NbZn₂Ag [P4/mmm] / GGA-PBEsol / mean ρ_0 × λ over crystal directions: 11.22 10⁻¹⁶ Ω m² / resistivity–mean free path product in the basal plane: 9.638 10⁻¹⁶ Ω m² / ρλ product along [001]: 16.69 10⁻¹⁶ Ω m² / Hill-averaged Poisson ratio: 0.329 / polycrystalline longitudinal elastic wave velocity v_l: 4.813 km/s / transverse acoustic velocity v_T in polycrystalline form: 2.430 km/s